Computed values

formula; space group; system; theory; calculated largest Eg near the Fermi energy [eV]; calculated energy of the lowest unoccupied state relative to the highest occupied state [eV]
Sn3Si5Ge8; I-4, tetragonal; Al substitutional on Si (site 3 of 3), substituted fraction x = 1/10; HSE06; 0.822; 0.000